CsRbHCl (space group R3m), (0001) biaxial strain, ε = +0.8% by PET-OMat-S (machine-learned potential) (remark: without LO-TO splitting) → top zone-centre optical mode 475 cm⁻¹